Calculated properties

1. Mg5Ir6Al in Immm: HSE06 hybrid DFT cell volume per atom 14.4 Å^3/atom
2. CrAlF6 in R-3: WC maximum local spin moment 2.697 μB, magneto-crystalline anisotropy energy per atom (positive values indicate an easy axis) -0.002 meV per atom, MCA energy density (+ easy axis, − easy plane) -0.023 MJ/m³, orbital moment of the most magnetic element -0.045 μB
3. CsBiSSe in R3m, biaxially strained by +1.6% in the (0001) plane: HSE06 hybrid DFT calculated E_gap 1.58 eV
4. CdGa4P4Se in R3m, using the CdGa4As4Se cell parameters: HSE06 hybrid DFT calculated E_gap 1.49 eV